| formula | space group | system | theory | remark | result |
|---|---|---|---|---|---|
| TlVF₈ | Amm2 | -1% uniaxial strain parallel to [001] | HSE06 | - | electron effective mass m* 0.55 mₑ |
| rock-salt cadmium selenide | - | - | PBEsol | - | density of states within about 0.2 eV of the Fermi energy 0.312 states/eV per atom; ⟨vF⟩ 4.260 10⁵ m/s |
| Mo₂CrRuN₄ | P3̄m1 | - | HSE12s | doubtful: the cell is unstable against strain in DFT | K0 350 GPa |
| CaAuGa₆ | P4/mmm | (001)-plane biaxial strain: +1.5% | PBEsol | - | energy difference ΔE with respect to the unstrained lattice 1.489 meV per atom; mean in-plane normal stress in the tension-positive convention 0.820 GPa |
| Sn7Pb6Si | R3m | - | PET-MAD-S 1.6 (machine-learned potential) | - | enthalpy of formation 0.2 eV atom⁻¹ |
| Zr₆RuGa₂ | P6̄2m | - | PBEsol | - | K0 119 GPa |
| AgPSe | Pnma | (001)-plane biaxial strain: -1.6% | r2SCAN | - | unit-cell parameter a 12.21 Å; lattice constant b 3.593 Å; unit-cell parameter c 6.119 Å; mass per unit volume 5.387 g/cm³; average nearest-neighbor distance 2.288 Å; shortest bond length from P to its first coordination sphere 2.233 Å |
| RhAlCu₂ | Pmm2 | - | PBEsol | - | enthalpy of formation -0.3 eV atom⁻¹ |